dissociative electron ionisation of an isolated CuClBr molecule into CuBr⁺, atomic chlorine and 2 outgoing electrons by PBE0-D3(BJ)//ωB97X-D3(BJ) (remark: not checked against measurements; the double hybrid and the other functionals disagree) → thermochemical threshold at 0 K 12.22 eV
1T-TiS2 monolayer, free-standing, with one top-side S point vacancy and one Pt atom by RPBE on r²SCAN+rVV10 geometries (remark: the same calculation in r2SCAN+rVV10 missed its lab check) → E_sheet + E_free atom − E_sheet+atom at the most stable site 4.16 eV, penetration transition-state energy vs. free atom -2.20 eV, energy of the lowest-energy site referenced to the adatom on the pristine sheet -0.52 eV, E_TS for penetration vs. adatom on the pristine sheet 1.45 eV
amorphous Si:H at 10 at.% H concentration (cell composition H12Si108), one CO2 molecule, most stable site in a single supercell, center 2.11 Å from the nearest unperturbed host atom, shortest guest–host distance d(O–H) = 2.26 Å by r²SCAN on r²SCAN+rVV10 geometries (remark: not checked against measurements; a learned potential made the glass; for the intact gas, which may also react with the glass) → energy of solution from the gas phase (negative if energetically favourable) 0.43 eV
an isolated pair of neutral Rh and Cs atoms, lowest electronic state found, head-on collision, by centre-of-mass energy by scalar-relativistic Hartree-Fock (remark: not checked against measurements) → r_min at 3 eV 2.112 Å, r_min at 10 eV 1.765 Å, r_min at 30 eV 1.507 Å, r_min at 100 eV 1.231 Å, r_min at 300 eV 0.988 Å, r_min at 1000 eV 0.724 Å
gas-phase SiH3 elimination from Mg(SiH3)Cl⁻ yielding MgCl⁻ by ωB97M-V//ωB97X-D3(BJ) (remark: not checked against measurements) → dissociation energy at 0 K 1.75 eV
wurtzite Al0.67Sc0.33N with Y on 8.33% of the cation sites, (0001) film at +3% biaxial strain, one quasi-random Al28Sc16Y4N48 cell, single domain by DFT-LDA (remark: not checked against measurements) → stiffness matrix element C11 265 GPa, stiffness matrix element C12 154 GPa, stiffness matrix element C13 142 GPa, stiffness matrix element C33 108 GPa, stiffness matrix element C44 123 GPa
gas-phase reaction GeH2I2 → GeH2I + I by a collision-limit estimate on CCSD(T)//PBE0-D3(BJ) (remark: not checked against measurements) → upper bound on log10(k∞/s⁻¹) at 200 °C -12.2, upper bound on log10(k∞/s⁻¹) at 300 °C -7.1, upper bound on log10(k∞/s⁻¹) at 400 °C -3.6
single Cu adatom on W(110) with Zn in a quarter of its top layer by r²SCAN+rVV10 (remark: the added element's arrangement is assumed) → energy change for site exchange with a surface atom -0.175 eV
AlCl3 adsorbed at the bare TiN(111) surface terminated by Ti atoms, molecular adsorption, coverage 1.08 nm⁻² by r²SCAN+rVV10 (remark: this method missed its lab check; the slab's magnetism is unchecked; the slab's magnetism is probably much exaggerated; at best metastable, as a reacted form is lower in r2SCAN+rVV10) → adsorption energy E_ads, with ½ E(Al2Cl6) as the adsorbate reference -2.34 eV
the gas-phase dissociation SnCl3I → SnCl3 + I by B2GP-PLYP-D3(BJ)//ωB97X-D3(BJ) (remark: not checked against measurements) → bond dissociation energy at 0 K 2.45 eV
aqueous-phase peracetic acid oxidation of the Ge-Si bond in a GeH(SiH3)2-SiH3 cluster representing SiGe, +3 explicit H2O, 1 M etchant, 1-step oxidation by ωB97M-V/SMD//B3LYP-D4 (remark: this method missed its lab check; ωB97M-V's barriers for Ge and SiGe are far above those from measured etch rates) → ΔG‡ at 25 °C (maximum rise in G from the reactants or any prior minimum) 112.0 kJ/mol, log₁₀(k_TST/s⁻¹) per bond (25 °C, [etchant] = 1 M) -6.8, per-bond log_10(k_TST/L mol⁻¹ s⁻¹) at 25 °C in the dilute limit -6.8
Sn(NMe2)4 adsorbed on fluorinated monoclinic ZrO2(-111), with 18.0 F per nm², molecular adsorption, coverage 0.75 nm⁻² by r²SCAN+rVV10 (remark: not checked against measurements; the surface is metastable, as it has a lower form; a bond of the surface opens) → ΔE_ads (negative means binding) -2.18 eV
H2SO4-assisted hydrolysis of the Si–N bond in the silicon nitride cluster model Si(OH)3-NH2 in aqueous solution, associative route in 1 M pre-associated etchant with 3 extra explicit solvent waters by LC-ωPBE-D3(BJ)/SMD//B3LYP-D4 (remark: this method missed its lab check) → G(reactant complex) − G(separated reactants) at 25 °C -19.5 kJ/mol, Gibbs free energy of the first transition state (Si-O bond formation) relative to the separated reactants at 25 °C -8.7 kJ/mol, Gibbs free energy of the first intermediate (adduct) relative to the separated reactants at 25 °C -31.7 kJ/mol, ΔG of TS2 vs. separated reactants (H transfer, 25 °C) -23.6 kJ/mol, G(INT2, adduct) − G(separated reactants) at 25 °C -21.5 kJ/mol, ΔG‡ for Si-N cleavage with H transfer via TS3 measured from the separated reactants at 25 °C -1.7 kJ/mol
Al + Ta system (two neutral atoms in free space), state: lowest found, energy reference: free atoms by scalar-relativistic ωB97M-V (remark: not checked against measurements) → potential energy of interaction with the atoms 0.25 Å apart 8971.1 eV, potential energy of interaction with the atoms 0.3 Å apart 5687.0 eV, potential energy of interaction with the atoms 0.35 Å apart 3790.9 eV, potential energy of interaction with the atoms 0.4 Å apart 2634.8 eV, potential energy of interaction with the atoms 0.45 Å apart 1882.5 eV, potential energy of interaction with the atoms 0.5 Å apart 1364.7 eV
single Ru adatom at a close-packed step of Rh(100) by RPBE (remark: functionals disagree on its spin) → step-foot site energy referenced to the terrace -0.327 eV
CHC on Cu(111), simulation cell of 0.9 nm² in the surface plane by rev-vdW-DF2 (remark: at best metastable in rev-vdW-DF2) → adlayer formation energy per adsorbate at 10.0/nm², with gaseous CH4 and H2 as reference states 4.37 eV
gas-phase reaction SiH2(NEt2)2 → SiH(NEt2)2 + H by a collision-limit estimate on ωB97M(2)//PBE0-D3(BJ) (remark: not checked against measurements) → upper bound on log10(k∞/s⁻¹) at 200 °C -26.3, upper bound on log10(k∞/s⁻¹) at 300 °C -18.8, upper bound on log10(k∞/s⁻¹) at 400 °C -13.5
Cl-terminated Si(100)-(2×1) (one Cl per dimer atom), surface Si atom (bonded to Cl and 2 Si, and to O of the adsorbate; 1.9 Å below the adsorbate-free surface's top heavy atom; one of 2 alike) beside reacted H2O2 (split into H2O (with no bond to the surface) and O (on Si)), adsorption density 0.85 nm⁻² by r²SCAN on r²SCAN+rVV10 geometries (remark: other products may be lower) → ground-state Bader charge of Si 1.62 e, Bader charge on core-ionised Si, counting the hole's positive charge 0.69 e, range of initial-state Si 2p3/2 core-level shifts among like atoms (max − min) 0.09 eV
amorphous-phase SiO2, reaction Si-O + H2O → Si-OH + H-O of one molecule with one Si-O bond, site selected for a low-lying product state, Si–O distance 1.65 Å, first shell of 4 O for the attacked Si and 2 Si for the leaving O, Si–O–Si = 157° by PBE0-D3(BJ) on r²SCAN+rVV10 geometries (remark: barely checked against measurements; a learned potential made the glass; probably about 0.2 eV too low, to judge by coupled cluster on molecules) → barrier height ΔE‡ relative to the infinitely separated molecule and glass 0.49 eV, activation barrier ΔE‡ referenced to the molecule's most stable precursor state at the bond 0.49 eV
decomposition of adsorbed CH2C(CH)CH to adsorbed CHC(CH)CH and adsorbed H on the silicon-terminated (10-11) face of hexagonal MoSi2 by r²SCAN+rVV10//rev-vdW-DF2 (remark: the same calculation in rev-vdW-DF2 missed its lab check; a much lower path may exist) → E_TS − E_IS, with the adsorbed reactant as initial state 0.96 eV
Al-terminated θ-CuAl2(110) / about 10 Å of melt-quenched TiN / Al-terminated θ-CuAl2(110) junction, average of 3 small cells, bottom to top, close-packed directions parallel by r²SCAN + Landauer transport (remark: this method missed its lab check on sharp joins of pure metals; a learned potential made the glass; may not be converged) → ASR (area-specific resistance) 5.43 fΩ m²
RuF adsorbed on Ru(0001) precovered with 3.9 C per nm², 1.02 nm² cell by RPBE//rev-vdW-DF2 (remark: the same calculation in rev-vdW-DF2 missed its lab check on clean surfaces; the search may have missed a lower arrangement of the layer) → energy of formation from Ru(s), HF(g) and H2(g) 0.37 eV, ΔE_ads relative to the clean surface (positive = weaker adsorption) 0.11 eV
(In, La)-codoped w-AlN with In on 8.33% and La on 8.33% of cation sites, unstressed single-domain crystal, disorder represented by a single Al40In4La4N48 quasirandom cell by DFT-LDA (remark: the same calculation in r2SCAN+rVV10 missed its lab check) → d33 7.4 pm/V, d31 -3.2 pm/V, d15 -6.3 pm/V, effective piezoelectric coefficient d33,f of a clamped film along c 5.09 pm/V
freestanding anatase-phase (I41/amd) TiO2 nanosheet with (101) faces and 4 cation layers, 2×1 slab, coverage of 2 HF per 39 Å² on each face by r²SCAN on r²SCAN+rVV10 geometries (remark: not checked against measurements) → γ_surf (mean of both faces, relative to the crystal and free HF at 0 K) -0.46 J m⁻², ΔE per adsorbed HF with respect to the clean film (negative when adsorption is favored) -1.355 eV